Within PET-OMat-S (machine-learned potential), CoBr3 (P63/mcm) (remark: doubtful: it includes the strain energy of another functional's geometry) is found to have an enthalpy of formation of -0.50 eV atom⁻¹.
An isolated sheet of PtS2 (P-3m1) (number of layers: 1) was studied in rSCAN (remark: doubtful: it includes the strain energy of another functional's geometry), where its enthalpy of formation equals -0.44 eV atom⁻¹.
half-Heusler SnPtZr was studied in r2SCAN, where its enthalpy of formation equals -1.16 eV atom⁻¹.
Ga2BeO4 (P2_1/m) was studied in r2SCAN, where its enthalpy of formation equals -2.29 eV atom⁻¹.
Within PBE, Li4Si2PN3 (Amm2) (remark: doubtful: it includes the strain energy of another functional's geometry) is found to have an enthalpy of formation of -0.23 eV atom⁻¹.
ordered NiGe0.5Si0.5 (Pmn2_1) was studied in PBE, where its enthalpy of formation equals -0.40 eV atom⁻¹.
TaWGe2Si2 (Amm2) was studied in PET-MAD-S 1.6 (machine-learned potential), where its enthalpy of formation equals -0.13 eV atom⁻¹.
Within PBE, ordered Sc0.8In0.2N (I4/m) is found to have an enthalpy of formation of -1.46 eV atom⁻¹.